{"compound": "orthorhombic Sb₂S₃", "system": "carbon on the sulfur site (CS), on the 4c site with 3 Sb neighbours at a mean 2.72 Å", "method": "r2SCAN+rVV10", "shortest C–S bond length, q = +6 [Å]": 1.63, "off-center displacement of C (charge state +6) [Å]": 2.75, "shortest C–S bond length, q = +2 [Å]": 1.78, "off-center displacement of C (charge state +2) [Å]": 2.89, "shortest C–Sb bond length, q = -2 [Å]": 2.19, "off-center displacement of C (charge state -2) [Å]": 0.43}